{"formula": "CdH4K2", "sg": "Pnma", "case": "(210) surface", "xc": "r²SCAN", "surface energy [J m⁻²]": 0.24}
{"formula": "N-phase NaNbO3", "case": "(01-12) surface", "xc": "PBEsol", "surface energy [J m⁻²]": 0.83}
{"formula": "KTe3W3", "sg": "Pnma", "case": "(102) surface", "xc": "r2SCAN+rVV10", "surface energy [J m⁻²]": 0.32}
{"formula": "Y4O3N2", "sg": "Cmcm", "case": "(131) surface", "xc": "r²SCAN", "surface energy [J m⁻²]": 1.24}